First-principles data

FePt4 [No. 87] by MEAM (force field) => average volume per atom 14 A^3/atom
BaHBr2 [Pm] by r2SCAN meta-GGA => average volume per atom 30 A^3/atom
Sc2V3O8 [No. 12] by SevenNet-0 (machine-learned potential) => average volume per atom 11 A^3/atom